Simulation summary

Calculations on HfGeSi2O8 [P1] with revPBE yield a calculated electronic band gap of 4.1 eV.
Calculations on trigonal MoWSe3Te [No. 156] (biaxial ε_∥ = -0.8%, (0001) plane) with HSE06@PBE yield a calculated electronic band gap of 1.2 eV.